GGA-PBE run on zinc silicon nitride (ZnSiN2) (space group No. 8), Au incorporated on the Zn sublattice (Au_Zn), doped with 25% gold, biaxially strained by +3% in the ordered crystal's own (11-20) plane (remark: doubtful: the moment doesn't fit the electron count, so bands are partly filled on this k-mesh) finished: total magnetic moment per cell = 0.880 Bohr magnetons, maximum local spin moment = 0.164 Bohr magnetons
PBE+D3(BJ) run on Te6O11Br2 (space group Cmcm), neutral O interstitial, 38-atom cell finished: total magnetic moment per cell = 2 Bohr magnetons, maximum local spin moment = 1.259 Bohr magnetons
rSCAN run on GeN4Si2 (space group No. 74), C incorporated on the N sublattice (C_N) (next to 1 Ge and 3 Si), doped with 6.25% carbon finished: total magnetic moment per cell = 1 Bohr magnetons, maximum local spin moment = 0.297 Bohr magnetons
LDA run on ordered Sn0.5Ge1.5SiN4 (space group No. 160), neutral Ge vacancy (V_Ge), 28-atom supercell finished: total magnetic moment per cell = 1.918 Bohr magnetons, maximum local spin moment = 0.737 Bohr magnetons
GGA-PBE run on BiCa4OP (space group No. 107), neutral P vacancy (V_P), 35-atom supercell (remark: doubtful: the moment doesn't fit the electron count, so bands are partly filled on this k-mesh) finished: total magnetic moment per cell = 0.852 Bohr magnetons, maximum local spin moment = 0.072 Bohr magnetons
r²SCAN run on matlockite-type BaClF, O incorporated on the F sublattice (O_F), doped with 25% oxygen finished: total magnetic moment per cell = 1 Bohr magnetons
LDA run on ordered In0.5Ga0.375Al0.125N (space group No. 156), Zn incorporated on the In sublattice (Zn_In) (site 2 of 4), sublattice concentration 1/12 (remark: doubtful) finished: total magnetic moment per cell = 0.000 Bohr magnetons, maximum local spin moment = 0.000 Bohr magnetons
GGA-PBE run on lanthanum niobate (LaNbO4) (space group No. 88), Zr incorporated on the La sublattice (Zr_La), sublattice concentration 1/4 finished: total magnetic moment per cell = 0.944 Bohr magnetons
r²SCAN run on barium aluminum tantalate (Ba2AlTaO6) (space group No. 123), neutral Ba vacancy (V_Ba), 40-atom supercell (remark: doubtful) finished: total magnetic moment per cell = 2 Bohr magnetons
PBE+D3 run on Ga4As3P (space group P-43m), neutral P vacancy, 32-atom cell (remark: doubtful) finished: total magnetic moment per cell = 0.000 Bohr magnetons, maximum local spin moment = 0.000 Bohr magnetons
GGA-PBEsol run on ordered Sc0.5Al0.5N (space group No. 166), neutral Sc vacancy (V_Sc), 28-atom supercell (remark: doubtful: the moment doesn't fit the electron count, so bands are partly filled on this k-mesh) finished: total magnetic moment per cell = 0.523 Bohr magnetons, maximum local spin moment = 0.046 Bohr magnetons
optB86b-vdW run on ordered Ge1.5Si1.5N4 (space group No. 174), neutral Si-on-N antisite defect (Si_N) (next to 3 Si), 28-atom supercell (remark: doubtful) finished: total magnetic moment per cell = 0.499 Bohr magnetons, maximum local spin moment = 0.126 Bohr magnetons